DFT results

TaWTe4 (space group No. 187) was studied in rev-vdW-DF2, where its mass density equals 9.252 g cm⁻³, its mean nearest-neighbor separation equals 2.770 angstrom, its unit-cell parameter a equals 3.604 angstrom, its unit cell dimension c equals 13.96 angstrom and its mean bond length between the W site and its 6 nearest neighbours equals 2.749 angstrom.
NbCu (space group R-3m) was studied in GGA-PBEsol, where its mass density equals 8.758 g cm⁻³, its mean nearest-neighbor separation equals 2.715 angstrom, its unit-cell parameter a equals 2.715 angstrom, its unit cell dimension c equals 13.94 angstrom and its mean bond length between the Nb site and its 12 nearest neighbours equals 2.759 angstrom.
Within GGA-PBE, EuLiO2 (space group No. 166) is found to have a mass density of 4.869 g cm⁻³, a mean nearest-neighbor separation of 1.930 angstrom, a unit-cell parameter a of 3.597 angstrom, a unit cell dimension c of 17.43 angstrom and a mean bond length between the Li site and its 2 nearest neighbours of 1.787 angstrom.
AgGaOSe (space group No. 160) was studied in LDA, where its mass density equals 7.664 g cm⁻³, its mean nearest-neighbor separation equals 2.344 angstrom, its unit-cell parameter a equals 3.286 angstrom, its unit cell dimension c equals 18.94 angstrom and its mean bond length between the Se site and its 6 nearest neighbours equals 2.626 angstrom.
Within PBE+D3(BJ), HfSnS4 (space group No. 12) is found to have a mass density of 5.285 g cm⁻³, a mean nearest-neighbor separation of 2.550 angstrom, a unit-cell parameter a of 23.88 angstrom, a b of 3.627 angstrom, a unit cell dimension c of 6.365 angstrom and an interaxial angle β in the conventional cell of 104.1 degrees.
Within GGA-PBE, ZrNbO4 (space group No. 115) is found to have a mass density of 6.182 g cm⁻³, a mean nearest-neighbor separation of 2.058 angstrom, a unit-cell parameter a of 3.591 angstrom, a unit cell dimension c of 5.169 angstrom and a mean bond length between the Nb site and its 4 nearest neighbours of 2.043 angstrom.
Sn5Si7 (space group No. 8) was studied in GGA-PBEsol, where its mass density equals 4.290 g cm⁻³, its mean nearest-neighbor separation equals 2.468 angstrom, its unit-cell parameter a equals 13.70 angstrom, its b equals 4.172 angstrom, its unit cell dimension c equals 11.84 angstrom and its interaxial angle β in the conventional cell equals 115.3 degrees.
Within PBE+D3(BJ), BiSb3Te6 (space group C2/m) is found to have a mass density of 6.961 g cm⁻³, a mean nearest-neighbor separation of 3.029 angstrom, a unit-cell parameter a of 14.90 angstrom, a b of 8.601 angstrom, a unit cell dimension c of 11.14 angstrom and an interaxial angle β in the conventional cell of 116.5 degrees.
Within GGA-PBE, VMnB8 (space group No. 10) is found to have a mass density of 4.277 g cm⁻³, a mean nearest-neighbor separation of 1.805 angstrom, a unit-cell parameter a of 4.740 angstrom, a b of 2.877 angstrom, a unit cell dimension c of 5.477 angstrom and an interaxial angle β in the conventional cell of 90.07 degrees.
Within GGA-PBEsol, TlGaPAs (space group P2221) is found to have a mass density of 6.365 g cm⁻³ and a mean nearest-neighbor separation of 2.467 angstrom.
Within GGA-PBE, ScTiN2 (space group No. 59) is found to have a mass density of 4.814 g cm⁻³, a mean nearest-neighbor separation of 2.148 angstrom, a unit-cell parameter a of 3.077 angstrom, a b of 4.378 angstrom, a unit cell dimension c of 6.190 angstrom and a mean bond length between the Ti site and its 6 nearest neighbours of 2.155 angstrom.
Within r²SCAN, Zn4SSe3 (space group P3m1) is found to have a mass density of 5.017 g cm⁻³, a mean nearest-neighbor separation of 2.406 angstrom, a unit-cell parameter a of 3.951 angstrom, a unit cell dimension c of 12.99 angstrom and a mean bond length between the Zn site and its 4 nearest neighbours of 2.425 angstrom.
Within GGA-PBE, In5ScN6 (space group No. 25) is found to have a mass density of 6.152 g cm⁻³, a mean nearest-neighbor separation of 2.158 angstrom, a unit-cell parameter a of 3.556 angstrom, a b of 10.65 angstrom, a unit cell dimension c of 5.012 angstrom and a mean bond length between the Sc site and its 4 nearest neighbours of 2.114 angstrom.
Ge7C (space group Amm2) was studied in r²SCAN, where its mass density equals 5.129 g cm⁻³, its mean nearest-neighbor separation equals 2.247 angstrom, its unit-cell parameter a equals 3.819 angstrom, its b equals 9.602 angstrom, its unit cell dimension c equals 9.191 angstrom and its mean bond length between the C site and its 4 nearest neighbours equals 2.142 angstrom.
Within PBE+D3(BJ), TaReSe4 (space group No. 187) is found to have a mass density of 9.306 g cm⁻³, a mean nearest-neighbor separation of 2.553 angstrom, a unit-cell parameter a of 3.387 angstrom, a unit cell dimension c of 12.27 angstrom and a mean bond length between the Ta site and its 6 nearest neighbours of 2.586 angstrom.
Within GGA-PBE, Ga5AlSb6 (space group Cm) is found to have a mass density of 5.090 g cm⁻³, a mean nearest-neighbor separation of 2.689 angstrom, a unit-cell parameter a of 16.32 angstrom, a b of 4.391 angstrom, a unit cell dimension c of 10.47 angstrom and an interaxial angle β in the conventional cell of 105.9 degrees.
Within r²SCAN, Sn2STe (space group No. 123) is found to have a mass density of 5.732 g cm⁻³, a mean nearest-neighbor separation of 3.063 angstrom, a unit-cell parameter a of 4.331 angstrom, a unit cell dimension c of 6.132 angstrom and a mean bond length between the Sn site and its 6 nearest neighbours of 3.064 angstrom.
VWN2 (space group P-3m1) was studied in GGA-PBEsol, where its mass density equals 11.86 g cm⁻³, its mean nearest-neighbor separation equals 2.089 angstrom, its unit-cell parameter a equals 2.783 angstrom, its unit cell dimension c equals 5.487 angstrom and its mean bond length between the V site and its 6 nearest neighbours equals 2.066 angstrom.
Within r²SCAN, Zn4Se2TeS (space group No. 25) is found to have a mass density of 5.174 g cm⁻³ and a mean nearest-neighbor separation of 2.422 angstrom.
δ′-niobium(III) nitride (space group No. 194) was studied in GGA-PBE, where its mass density equals 8.272 g cm⁻³, its mean nearest-neighbor separation equals 2.215 angstrom, its unit-cell parameter a equals 2.983 angstrom, its unit cell dimension c equals 5.570 angstrom and its minimum Nb–neighbor distance d_min equals 2.215 angstrom. Experimentally, it has a = 2.968, c = 5.535 Å (δ (NbN II), hexagonal, X-ray powder diffraction). Experimentally, NbN (NaCl type, Fm-3m) has a density of 8.4 g/cm³.
Within PBE+D3(BJ), Ge4S5Se3 (space group No. 156) is found to have a mass density of 4.664 g cm⁻³, a mean nearest-neighbor separation of 2.470 angstrom, a unit-cell parameter a of 3.476 angstrom, a unit cell dimension c of 23.40 angstrom and a mean bond length between the Ge site and its 6 nearest neighbours of 2.474 angstrom.
Within GGA-PBEsol, SnCdGe2As4 (space group No. 8) is found to have a mass density of 5.750 g cm⁻³, a mean nearest-neighbor separation of 2.580 angstrom, a unit-cell parameter a of 12.05 angstrom, a b of 5.741 angstrom, a unit cell dimension c of 6.596 angstrom and an interaxial angle β in the conventional cell of 121.2 degrees.
Within GGA-PBEsol, Fe3CoPt2 (space group No. 156) (remark: doubtful: the run may have ended in a false, metastable or unconverged electronic or spin state) is found to have a mass density of 13.75 g cm⁻³, a mean nearest-neighbor separation of 2.474 angstrom, a unit-cell parameter a of 2.635 angstrom, a unit cell dimension c of 12.39 angstrom and a mean bond length between the Pt site and its 12 nearest neighbours of 2.705 angstrom.
GeTiO3 (space group P4mm) was studied in GGA-PBE, where its mass density equals 4.219 g cm⁻³, its mean nearest-neighbor separation equals 1.918 angstrom, its unit-cell parameter a equals 3.754 angstrom, its unit cell dimension c equals 4.705 angstrom and its mean bond length between the Ge site and its 4 nearest neighbours equals 2.210 angstrom.
NbAs (niobium monoarsenide) (space group No. 109) was studied in r²SCAN, where its mass density equals 7.925 g cm⁻³, its mean nearest-neighbor separation equals 2.624 angstrom, its unit-cell parameter a equals 3.457 angstrom, its unit cell dimension c equals 11.77 angstrom and its mean bond length between the As site and its 6 nearest neighbours equals 2.627 angstrom. In the lab, it shows a density of 7.93 g/cm³ (tetragonal) and a = 3.452, c = 11.68 Å (NbAs type).
Within GGA-PBEsol, MoP (molybdenum monophosphide) (space group No. 225) is found to have a mass density of 7.174 g cm⁻³, a mean nearest-neighbor separation of 2.449 angstrom, a unit-cell parameter a of 4.898 angstrom and a minimum Mo–neighbor distance d_min of 2.449 angstrom. Experiment gives MoP (hexagonal, P-6m2) a density of 7.34 g/cm³ (298 K).
Ti (space group Im-3m) was studied in GGA-PBEsol, where its mass density equals 4.815 g cm⁻³, its mean nearest-neighbor separation equals 2.778 angstrom, its unit-cell parameter a equals 3.208 angstrom and its mean bond length between the Ti site and its 8 nearest neighbours equals 2.778 angstrom. Experiment gives it a density of 4.35 g/cm³ (β, bcc, high-temperature phase) and a = 3.306 Å (β, X-ray diffraction).
Within GGA-PBEsol, DyFeCo4 (space group No. 187) is found to have a mass density of 9.563 g cm⁻³, a mean nearest-neighbor separation of 2.462 angstrom, a unit-cell parameter a of 4.823 angstrom, a unit cell dimension c of 3.914 angstrom and a Co-site bond distance averaged over the first neighbor shell of 2.405 angstrom.
zinc blende cadmium(II) sulfide (space group No. 216) (at a pressure of 3 GPa) was studied in GGA-PBE, where its mass density equals 4.830 g cm⁻³, its mean nearest-neighbor separation equals 2.527 angstrom and its minimum Cd–neighbor distance d_min equals 2.527 angstrom. Experimentally, CdS (cubic, F-43m) at ambient pressure has a density of 4.82 g/cm³.
Within GGA-PBEsol, NaKCoF4 (space group No. 107) is found to have a mass density of 3.314 g cm⁻³, a mean nearest-neighbor separation of 2.118 angstrom, a unit-cell parameter a of 3.982 angstrom, a unit cell dimension c of 12.45 angstrom and a mean bond length between the Co site and its 6 nearest neighbours of 2.004 angstrom.
Within GGA-PBEsol, Sb3N5 (space group No. 63) is found to have a mass density of 6.573 g cm⁻³, a mean nearest-neighbor separation of 2.058 angstrom, a unit-cell parameter a of 4.013 angstrom, a b of 10.57 angstrom, a unit cell dimension c of 10.37 angstrom and a mean bond length between the Sb site and its 6 nearest neighbours of 2.130 angstrom.
Within GGA-PBE, SrAs2O6 (space group No. 162) is found to have a mass density of 4.734 g cm⁻³, a mean nearest-neighbor separation of 1.946 angstrom, a unit-cell parameter a of 4.954 angstrom, a unit cell dimension c of 5.505 angstrom and a mean bond length between the Sr site and its 6 nearest neighbours of 2.545 angstrom. In experiments on SrAs2O6 (P-31m), a = 4.85, c = 5.41 Å (PbSb2O6 type).